When Ba4S3O (Pm-3m) is calculated with LDA, the mean electron mass is 0.41 electron masses.
In the lab, BP (zincblende, F-43m) shows an electron mass of 0.67 m_e (300 K). We ran PBEsol on wurtzite BP (P6_3mc) and found that its mean electron mass is 0.34 electron masses.